{"compound": "Hf2S", "space_group": "P63/mmc", "system": "r2SCAN structure", "method": "LAK + Boltzmann transport with a constant mean free path", "remark": "not checked against measurements", "transverse orbital magnetoresistance ratio averaged over three axes for field times mean free path of 100 T nm [%]": 0.43, "transverse orbital magnetoresistance ratio averaged over three axes for field times mean free path of 1000 T nm [%]": 22, "three-axis-averaged longitudinal orbital magnetoresistance at Bλ = 100 T·nm [%]": 0.092, "three-axis-averaged longitudinal orbital magnetoresistance at Bλ = 1000 T·nm [%]": 3.9}